First-principles data

When Tl2NiCoCl6 (#123) is calculated with r2SCAN+U, the average volume per atom is 23 Å3/atom.